{"formula": "wurtzite-type AlN with scandium substituted on 20.8% of the cation sites", "case": "fully relaxed, one Al38Sc10N48 SQS, lowest unconstrained polarization switching pathway found for 48 f.u.", "xc": "r2SCAN+rVV10", "volume per cation site (at the transition state) [Å³]": 22.55, "c/a ratio (at the transition state)": 1.576, "theoretical band gap (at the transition state) [eV]": 3.65}
{"formula": "Ti-doped polar orthorhombic ZrO2 (Pca2₁) with Ti on 6.25% of cation sites", "case": "film orientation (111), 0% biaxial strain, Zr30Ti2O64 simulation cell, one quasi-random structure", "xc": "r2SCAN+rVV10", "volume per cation site [Å³]": 33.59, "mean polar displacement of the anions from their fluorite sites [Å]": 0.280, "mean in-plane stress (positive if tensile) [GPa]": -0.3}
{"formula": "h-BN-like GaN with 12.5% Zr and 4.17% compensating vacancies on the cation sublattice, constrained to be planar", "case": "fully relaxed, single Ga40Zr6N48 SQS", "xc": "r2SCAN+rVV10", "volume per cation site [Å³]": 22.96, "c/a ratio": 1.403}
{"formula": "wurtzite GaN with Sr on 12.5% of the cation sites and Sn on 12.5% of the cation sites", "case": "stress-free, one quasi-random Ga36Sr6Sn6N48 cell", "xc": "r2SCAN+rVV10", "volume per cation site [Å³]": 25.50, "c/a ratio": 1.611, "mean internal parameter u": 0.3800}
{"formula": "C-doped polar orthorhombic ZrO2 (Pca2₁) with C on 3.12% of cation sites", "case": "fully relaxed, one Zr31CO64 SQS, lowest unconstrained polarization switching pathway found for 32 f.u.", "xc": "r2SCAN+rVV10", "volume per cation site (at the transition state) [Å³]": 34.39, "theoretical band gap (at the transition state) [eV]": 4.41}
{"formula": "Y-substituted polar orthorhombic ZrO2 with Y on 6.25% of cation sites and 1.56% of the O sites vacant to compensate it", "case": "(111) film, 0% biaxial strain, Zr30Y2O63 SQS cell, homogeneous polarization switching via Pbcm with O crossing the cation planes", "xc": "r2SCAN+rVV10", "volume per cation site (at the transition state) [Å³]": 33.69, "theoretical band gap (at the transition state) [eV]": 3.69}
{"formula": "wurtzite-type AlN with gadolinium substituted on 16.7% of the cation sites", "case": "(0001) film, -1% biaxial strain, one Al40Gd8N48 SQS, lowest-barrier unconstrained switching path found, 48 f.u.", "xc": "r2SCAN+rVV10", "remark": "4f levels left out", "volume per cation site (at the transition state) [Å³]": 23.20, "c/a ratio (at the transition state)": 1.642, "theoretical band gap (at the transition state) [eV]": 3.31}
{"formula": "tetragonal P42/nmc HfO2 with Ce substituting 6.25% of the cations", "case": "film constrained in plane to the (111) net of the polar phase, biaxially strained by +2%, own lowest-energy orientation, alloy modeled by one Hf30Ce2O64 SQS", "xc": "r2SCAN+rVV10", "remark": "the tetragonal cell is distorted, and is tetragonal only on average", "volume per cation site [Å³]": 33.90, "mean in-plane stress (positive if tensile) [GPa]": 1.8}